Simulation summary

SrAcCu$_{2}$F$_{8}$ (#82) by r2SCAN => V/N 15.3 Å^3/atom